ωB97M-V//ωB97X-D3(BJ) run on gaseous AsMe(NCO), name: (isocyanato)(methyl)arsenic (remark: not checked against measurements) finished: adiabatic IP = 7.90 eV
ωB97M-V//ωB97X-D3(BJ) run on gas-phase abstraction Ru(PhEt)(chd) + OH → Ru(cyclo[CH2CHCHCHCHCH])(PhEt) + H2O, PhEt: ethylbenzene, chd: 1,3-cyclohexadiene (remark: this method missed its lab check on transition metals' reaction enthalpies) finished: ΔH_rxn at 298 K = -134.9 kJ/mol, Gibbs free energy of reaction at 100 °C and 1 bar = -141.5 kJ/mol, Gibbs free energy of reaction at 200 °C and 1 bar = -143.3 kJ/mol, Gibbs free energy of reaction at 300 °C and 1 bar = -145.2 kJ/mol, Gibbs free energy of reaction at 400 °C and 1 bar = -147.1 kJ/mol